First-principles data

We ran PBEsol on the band of the bend of H bonded to two Si (one mode per cell) at the reacting site after the step SiH3* → SiH* + H2(g) (at two bonded surface atoms (Ge-SiH3 and Ge-H)) on Si(110) surface with all other sites capped by H (lateral cell size 1.3 nm²) (remark: not checked against measurements; the product may have lower forms) and found that its I_IR per cell (E ⊥ surface) is 2.1 km/mol. We ran rev-vdW-DF2 on the band of the antisymmetric N-H stretch of weakly hydrogen-bonded NH2 bonded to Si (5 modes per cell) at the reacting site before the step N-H* + Hf(NMe2)4 → N-Hf(NMe2)3* + HNMe2 on β-Si3N4(0001) surface terminated with 6.0 NH2 and 6.0 NH per nm² (lateral cell size 1.5 nm²) (remark: not checked against measurements) and found that its I_IR per cell (E ⊥ surface) is 18 km/mol. We ran rev-vdW-DF2 on the band of the antisymmetric C-H stretch of CH3 bonded to N (the higher in wavenumber of 2 such; 2 modes per cell) at the reacting site after the step N-H* + Hf(NEtMe)4 → N-Hf(NEtMe)3* + HNEtMe on (101)-oriented alpha-cristobalite SiO2 with 4.9 surface NH2 sites per nm² (lateral cell size 1.6 nm²) (remark: not checked against measurements; one of several forms of this termination; the product may have lower forms) and found that its I_IR per cell (E ⊥ surface) is 7.5 km/mol. We ran PBEsol on the band of the symmetric Mo-F stretch of F bonded to Mo (mixed with the bend of OH bonded to two Al; one mode per cell) at the reacting site after the step O-H* + O-MoF5* → (O)2MoF4* + HF (earlier: MoF6 binds at O-H and loses F as HF) on hydroxylated (0001) surface of α-Al2O3 at a bridging OH coverage of 15.3 nm⁻² (lateral cell size 1.4 nm²) (remark: not checked against measurements; the product may have lower forms; less sure, as it couples to atoms that were held; rough, from few k-points) and found that its IR band intensity per simulation cell (sum over both field directions parallel to the surface) is 200 km/mol. When the band of the bend of H bonded to two Si (the lower in wavenumber of 2 such; one mode per cell) at the reacting site after the step Cl* + H* → HCl(g) (with both atoms from the first of two neighbouring top atoms that aren't dimerised (SiH-Cl and SiH-H); each site atom also has an outer H) on otherwise H-covered Ge(001)-2×1, with its top layer of Si (2.6 nm² cell) is calculated with rev-vdW-DF2 (remark: not checked against measurements; the product may have lower forms), the I_IR per cell (E ⊥ surface) is 0.0 km/mol. When the band of the bend of AsH bonded to As and two Ga (the lower in wavenumber of 2 such; 4 modes per cell) on GaAs(100)-(2×2), ending in As dimers with one H each (lateral cell size 1.3 nm²) is calculated with PBEsol (remark: not checked against measurements; rough, from few k-points), the IR band intensity per simulation cell (sum over both field directions parallel to the surface) is 1600 km/mol. We ran PBEsol on the band of the bend of OH bonded to two Hf (the lower in wavenumber of 2 such; 2 modes per cell) at the reacting site before the step O-H* + Hf(OMe)4 → O-Hf(OMe)3* + MeOH on OH-covered monoclinic HfO2(-111) (2.3 terminal OH nm⁻², 2.3 bridging OH nm⁻²) (lateral cell size 1.3 nm²) (remark: not checked against measurements) and found that its I_IR per cell (E ⊥ surface) is 44 km/mol. We ran PBEsol on the band of the antisymmetric deformation of CH3 bonded to Si (6 modes per cell) at the reacting site after the step N-H* + SiMe3(NMe2) → N-SiMe3* + HNMe2 on AlN(10-10), with one NH2 on each top Al and one H on each top N (0.9 nm² cell) (remark: not checked against measurements; the product may have lower forms; rough, from few k-points) and found that its IR band intensity per simulation cell (sum over both field directions parallel to the surface) is 27 km/mol.